1. S3SnSr (space group R-3, No. 148), substitutional vanadium impurity at the tin site, 1 in 6: r2SCAN+D3(BJ) substitution energy -1.02 eV